Computed values

[TASK] H-decorated O vacancy near the interface of amorphous La2O3 on amorphous SiO2, at a depth of 1.6 Å in amorphous SiO2 from interface 1 (remark: one site in one model; the passivant doesn't stay bonded at the defect; its depth differs with its charge; the same calculation in HSE06 missed its lab check): +1/-1 CTL referenced to the VBM of amorphous La2O3 = 3.26 eV